HSE06 predicts that BiInRb₂Br₆ (space group R3) has an energy of formation of -1.30 eV/atom.
PET-OMAD-S (machine-learned potential) gives AgHfZr (space group P4/nmm) an energy of formation of -0.04 eV/atom.
HSE06 predicts that CdIn2SiAs3P (space group Cm) has a highest zone-centre vibration of the computed cell of 442.7 cm⁻¹ and an energy of mixing from CdIn2SiAs4 and CdIn2SiP4 in the I-42m structure of 3.066 meV/atom.
LDA gives Cs₂SeF₂Br₂Cl₂ (space group Fmmm) a hole mass (harmonic mean over directions) of 2.211 m_e.
r2SCAN+rVV10 gives ZrTlCsBr₆ (space group R3) a highest zone-centre vibration of the computed cell of 228.1 cm⁻¹.
PBEsol predicts that TaHf₂N₂ (space group R3m) has an energy of formation of -1.23 eV/atom.
SCAN gives MgScS2 (space group R-3m) a density of states within about 0.2 eV of the Fermi level of 0.421 states/eV per atom and a mean Fermi velocity of 4.645 10⁵ m/s.
PBEsol gives Cs2Rb2CdP2 (space group R-3m) (remark: without LO-TO splitting) a top optical phonon of 341 cm-1.